Computed values

Within r²SCAN, Co4RhS8 (space group C2/m, monoclinic) is found to have an absorption of a small sphere in water (400 to 700 nm) of 15 μm²/μm³ and an absorption of a small sphere in water (700 to 1350 nm) of 5.4 μm²/μm³. WMo2 (space group P-1, triclinic) was studied in r²SCAN, where its absorption of a small sphere in water (400 to 700 nm) equals 9.2 μm²/μm³ and its absorption of a small sphere in water (700 to 1350 nm) equals 4.9 μm²/μm³.